Compound  Space group  Case  experimental value  Functional  Remark  Total magnetic moment per atom [μ_B/atom]
Ba2MnFeO6  P4/mmm  -1.6% uniaxial strain along [100]  -  GGA-PBEsol  -  0.7
orthorhombic cobalt silicide (CoSi)  Pmmn, #59  -  -  GGA-PBEsol  -  0.2
tetragonal ordered FeNi2Ge0.5Si0.5  P4/mmm, #123  +2% (001) biaxial strain  -  DFT-LDA  -  0.7
Mn3GaN  P4/mmm  -  -  GGA-PBEsol  not the ground state  0.0
Mn2Ag4GaSi  R-3m  -  -  DFT-LDA  -  1.0
hexagonal VSSe  P-6m2, #187  -2% (0001) biaxial strain  -  DFT-LDA  -  0.1
monoclinic hafnium titanium vanadium oxide (HfTi2VO8)  Pm, #6  -  -  HSEsol  -  0.1
YTi4Cu3O12  Im-3  +1.6% uniaxial strain along [111]  -  GGA-PBEsol  -  0.1
1T-VSe2  P-3m1, #164  fixed PtSe2 cell  -  DFT-LDA  -  0.4
Bi2RuAlO6  P4/mmm  -  -  GGA-PBEsol  -  0.1
monoclinic SbVSe2Te2  P2/m, #10  -1% (100) biaxial strain  -  GGA-PBEsol  -  0.0
rhombohedral manganese cobalt nickel antimonide (Mn2CoNiSb2)  R3m, #160  under 6 GPa  -  GGA-PBEsol  -  1.2
Na4Ti3NiO8  R-3m  -  -  PBE+U  -  0.2
B2 CoFe  Pm-3m  at 1.5 GPa  CoFe (CuZn type, Pm-3m) at ambient pressure: saturation moment per atom = 2.35 μB (0 K, ordered state)  GGA-PBEsol  -  2.2
rhombohedral lithium iron palladium oxide (Li3Fe3PdO8)  R-3m, #166  -  -  rSCAN  -  1.0
orthorhombic cesium potassium chromium oxide (CsK2CrO3)  Cmcm, #63  -  -  r²SCAN  -  0.0